Compound & Symmetry & Case & Method & Result \\
\hline
Ge1 S1 Sc2 & No. 166 & using the Sc$_{2}$SiS cell parameters & r2SCAN meta-GGA & electronic density of states near the Fermi level (within about 0.2 eV) 0.238 states/eV per atom; ⟨v$_{F}$⟩ 5.081 10⁵ m/s \\
Sb1 Sr1 Zr1 & No. 139 & - & revTPSS & electronic density of states near the Fermi level (within about 0.2 eV) 0.983 states/eV per atom \\
Y1 Zr3 & No. 194 & - & r2SCAN meta-GGA & electronic density of states near the Fermi level (within about 0.2 eV) 0.821 states/eV per atom \\
Mo1 Re1 S3 Te1 & No. 156 & - & rVV10 & electronic density of states near the Fermi level (within about 0.2 eV) 0.409 states/eV per atom; Hill-averaged shear modulus G$_{H}$ 30.04 GPa; aggregate Young's modulus Y (VRH) 75.80 GPa; elastic stiffness coefficient c$_{11}$ 164.8 GPa; elastic stiffness coefficient c$_{12}$ 34.35 GPa; elastic stiffness coefficient c$_{13}$ 20.92 GPa \\
TiPt5P & P4/mmm & - & r2SCAN-L & electronic density of states near the Fermi level (within about 0.2 eV) 0.625 states/eV per atom \\
Au2 Ca1 Sr1 Zn2 & No. 164 & - & r2SCAN+D3(BJ)-ATM+SOC & electronic density of states near the Fermi level (within about 0.2 eV) 0.537 states/eV per atom \\
Bi1 Cs1 N1 & No. 12 & (010) plane strained biaxially by +1% & DFT (PBEsol) & electronic density of states near the Fermi level (within about 0.2 eV) 0.554 states/eV per atom; strain energy 0.431 meV atom⁻¹; average in-plane normal stress (+ tensile, − compressive) 0.178 GPa \\
Fe2 Ga2 La1 & No. 139 & - & HSE06 hybrid DFT & electronic density of states near the Fermi level (within about 0.2 eV) 0.597 states/eV per atom; spin polarisation in the vicinity of the Fermi level -11.03 %; largest atomic spin magnetic moment 3.364 Bohr magnetons \\
RaAu2F6 & Immm & - & HSE06 hybrid DFT & electronic density of states near the Fermi level (within about 0.2 eV) 0.121 states/eV per atom \\
Al1 Ti5 & No. 65 & - & HSE06 hybrid DFT & electronic density of states near the Fermi level (within about 0.2 eV) 0.832 states/eV per atom \\
Bi1 Mo1 Sb1 & No. 139 & - & r2SCAN+rVV10 & electronic density of states near the Fermi level (within about 0.2 eV) 0.505 states/eV per atom \\
Ca1 La2 Mg1 & No. 99 & using the CaLa$_{2}$Zn cell parameters & DFT-LDA & electronic density of states near the Fermi level (within about 0.2 eV) 1.178 states/eV per atom; ⟨v$_{F}$⟩ 2.780 10⁵ m/s \\
BaCaAg2Sn2 & Imm2 & - & DFT (PBEsol) & electronic density of states near the Fermi level (within about 0.2 eV) 0.368 states/eV per atom; Hill-averaged shear modulus G$_{H}$ 24.94 GPa; aggregate Young's modulus Y (VRH) 63.97 GPa; Poisson's ratio ν$_{H}$ in the Hill approximation 0.282; v$_{L}$ (polycrystal) 3.526 km s⁻¹; transverse elastic wave velocity in the polycrystal 1.942 km s⁻¹ \\
Co1 Hf2 Ir1 Si4 Zr2 & No. 21 & using the Zr$_{2}$Ta$_{2}$CoIrSi$_{4}$ cell parameters & BEEF-vdW & electronic density of states near the Fermi level (within about 0.2 eV) 0.618 states/eV per atom; spin polarisation in the vicinity of the Fermi level -7.09 %; largest atomic spin magnetic moment 0.877 Bohr magnetons \\
Hf1 Nb1 Ru3 Ta1 & No. 99 & - & HSE06 hybrid DFT & electronic density of states near the Fermi level (within about 0.2 eV) 0.729 states/eV per atom \\
Ca2 F2 Fe2 O1 S2 & No. 139 & - & r2SCAN+SOC & electronic density of states near the Fermi level (within about 0.2 eV) 0.245 states/eV per atom; largest atomic spin magnetic moment 3.531 Bohr magnetons; largest magnitude of the atomic orbital moment μ$_{L}$ 0.051 Bohr magnetons \\